Simulation summary

crystal  method  remark  thermochemical threshold energy at 0 K [eV]
gas-phase ion-pair formation e⁻ + VO(OMe)3 → V(OMe)3⁺ + O⁻ + e⁻  r2SCAN-D4//ωB97X-D3(BJ)  not checked against measurements  11.51